First-principles data

## PdFe (P4/mmm)
BLYP results
electronic density of states near the Fermi level (within about 0.2 eV): 0.796 states/eV per atom
spin polarisation of the electronic states near the Fermi level: -35.98 %
maximum spin magnetic moment on a single atom: 2.865 μ_B
observed: PdFe (disordered fcc, Fm-3m): ordered moment = 2.85 μB (for Fe, atomically disordered, neutron diffraction)